- an adlayer of CH3O on Al/Cu-terminated η2-CuAl(001) (axes b < c < a), 1.23 nm² cell: optB88-vdW//rev-vdW-DF2 (remark: not checked against measurements) average formation energy ΔE_form per adsorbed species at 0.8 adsorbates/nm², with gaseous CH4, H2O and H2 as references -0.58 eV
- wurtzite AlN (P63mc), O on N's site next to Zr on Al's site, charge -1, spin 1/2, about Cs symmetry, nucleus: Al with 4 N at 1.85 to 1.89 Å, 3.32 Å from the atom with the most spin, mean of 2 alike: PBEsol on HSE06 geometries quadrupole coupling constant C_Q(²⁷Al) -2.31 MHz, Voronoi spin population of the atom 0.007 electrons
- clean GaAs(001)-β2(2×4), reaction Sb(CH3)3(g) → Sb(CH3)2* + CH3* (dissociative adsorption) at the two atoms of one dimer (bare As and bare As), dimer of the uppermost layer, lateral cell area of 2.55 nm²: r2SCAN+rVV10 (remark: this method missed its lab check on barriers; a higher saddle may lie on the way) saddle-point energy relative to the separated reactants 1.95 eV, reverse barrier height E_b,rev 1.10 eV
- gaseous Rh(CO)(NO), name: carbonyl(nitrosyl)rhodium: G0W0@ωB97X-D3(BJ)//ωB97X-D3(BJ) (remark: not checked against measurements) binding energy of occupied level 1 counted down from the HOMO, degenerate levels counted once 8.5 eV, binding energy of occupied level 2 counted down from the HOMO, degenerate levels counted once 8.8 eV, binding energy of occupied level 3 counted down from the HOMO, degenerate levels counted once 9.2 eV, binding energy of occupied level 4 counted down from the HOMO, degenerate levels counted once 9.9 eV, binding energy of occupied level 5 counted down from the HOMO, degenerate levels counted once 15.7 eV, binding energy of occupied level 6 counted down from the HOMO, degenerate levels counted once 16.6 eV
- Si2N2O (Cmc2_1), substitutional Mn on the Si site, net magnetization 2 μB (q = +1), 3 μB (q = 0): HISS (remark: such values missed their lab check) PL band width W(0 K) for electron capture by the +1 state 0.63 eV
- Ge, N–C complex (N_Ge–C_Ge), at the measured lattice, charge 0, spin 1/2, about C3v symmetry, nucleus: Ge with 4 Ge at 2.45 Å, 7.51 Å from the atom with the most spin, mean of 3 alike: HSE06 (remark: the isotropic part lacks core polarization) smallest-magnitude principal value of the ⁷³Ge hyperfine tensor -0.86 MHz, ⁷³Ge principal hyperfine coupling constant of intermediate magnitude -0.95 MHz, largest-magnitude principal value of the ⁷³Ge hyperfine tensor -2.11 MHz
- (111)-stacked superlattice of perovskite-structured BaTiO3 and BaZrO3, 3 and 1 cation planes in turn, stress-free, space group Cm, pseudocubic axes a ≤ b ≤ c, single domain at 0 K and fixed strain: r2SCAN+rVV10 with PBEsol's Born charges and ε∞ (remark: this method missed its lab check; functionals give different space groups; the cell is polar, so this may be a frozen ferroelectric's response) average static dielectric constant 102, ε_⊥(ω = 0) normal to the layers 91.0, ε_s along a 125, static permittivity ε_b 125, static permittivity ε_c 55.5
- amorphous In-Ga-Zn oxide (In:Ga:Zn = 2:1:1), In atom (bonded to 6 O; 3.95 Å from the defect) at an O vacancy holding two H (charge 0; as two H on metals; the missing O was bonded to 1 In, 2 Ga and 1 Zn; nearest metals Ga at 1.7 Å, Zn at 1.8 Å, In at 2.2 Å, Ga at 3.1 Å and In at 3.7 Å): r2SCAN (remark: such values missed their lab check, which had only other elements; a learned potential made the glass) C_Q (e²qQ/h) of ¹¹⁵In 129 MHz, quadrupole asymmetry parameter η 0.45
- ZrHfO4 (Pc), missing Hf atom, net magnetization 1 μB (q = -3), 0 μB (q = -4): HISS (remark: one charge is never the lowest (negative U)) ΔQ in the one-dimensional configuration coordinate diagram (-3/-4) 3.43 amu^½ Å, largest shift in atomic position between the relaxed -3 and -4 charge states 0.30 Å
- gas-phase protolysis SiH(N(CH3)2)3 + HCOOH → SiH(N(CH3)2)2(OCHO) + HN(CH3)2: ωB97M-V//ωB97X-D3(BJ) ΔH_r(T = 298 K) -40.7 kJ/mol, Gibbs free energy of reaction at 100 °C and 1 bar -44.6 kJ/mol, Gibbs free energy of reaction at 200 °C and 1 bar -45.8 kJ/mol, Gibbs free energy of reaction at 300 °C and 1 bar -46.9 kJ/mol, Gibbs free energy of reaction at 400 °C and 1 bar -48.1 kJ/mol
- 4H-SiC, substitutional Ta on the C site, polytype 4H, site C(k), defect charge +3, Ta relaxed off-site (akin to interstitial + adjacent vacancy), scattering by free carriers excluded, direction-averaged: HSE06 (partly with r2SCAN force constants) + T-matrix and Boltzmann transport (remark: the same calculation in r2SCAN missed its lab check on dopants that give free carriers; the defect's scattering is probably a little low; from a small supercell, whose images affect the defect strongly) defect concentration giving Δκ_L/κ_L,0 = −10% at 300 K 6e+17 cm⁻³, defect concentration giving Δκ_L/κ_L,0 = −50% at 300 K 1.3e+19 cm⁻³
- amorphous Ga-Zn oxide (Ga:Zn = 5:1), Ga atom (bonded to 4 O at 1.83 to 1.89 Å), defect-free, quenched sample 7: HSE06 on r2SCAN geometries (remark: such values missed their lab check; a learned potential made the glass) ⁷¹Ga QCC (C_Q) -20.3 MHz
- the gas-phase protolysis RhH2F4 + H2 → RhH3F3 + HF: ωB97X-D3(BJ) (remark: a species has a lower, rearranged form) Rh–H internuclear separation for the new bond in the first-listed product 1.56 Å, Mayer bond order of the first product's new rhodium–hydrogen bond 0.78, Rh Hirshfeld charge (first product) 0.69 e
- reaction Ti(cyclo[CCHCHCHCH])(CH3)2(Cp)* → Ti(CH3)2(Cp)* + cyclo[CCHCHCHCH]* on Si-terminated TiSi(210) (axes b < c < a): harmonic transition-state theory on RPBE//rev-vdW-DF2 (remark: an adsorbate's ring lies on the surface, and has nearly left its metal) base-10 logarithm of the forward reaction rate constant in s⁻¹ at 200 °C 0.2, base-10 logarithm of the forward reaction rate constant in s⁻¹ at 300 °C 2.3, base-10 logarithm of the forward reaction rate constant in s⁻¹ at 400 °C 3.8
- Au-for-Nb substitution in amorphous NbN, site-averaged: PBEsol on r2SCAN geometries (remark: not checked against measurements; a learned potential made the glass; some hops differ from the host atom's; only 1 site gave a value; sites were chosen for an easy hop of the host's atom) attractive interaction energy with a neighbouring Nb vacancy (negative if repulsive) 0.05 eV, vacancy-hop activation energy relative to Nb self-diffusion (migration barrier difference minus binding energy) -2.42 eV
- GaN, Cd–B complex (Cd_Ga–B_Ga), spin-1/2 center with charge 0 and roughly C1 symmetry: HSE06 spin population summed over all B atoms -0.01 electrons, spin population summed over all Cd atoms 0.04 electrons, spin population summed over all Ga atoms -0.01 electrons, spin population summed over all N atoms 0.98 electrons